BaSrAsI [R3m] (on the lattice of BaSrSbI) was studied in hybrid DFT (HSE06), where its theoretical Eg^dir equals 2.279 eV.
Ga4P3As [Pmm2] was studied in AM05, where its theoretical Eg^dir equals 1.356 eV.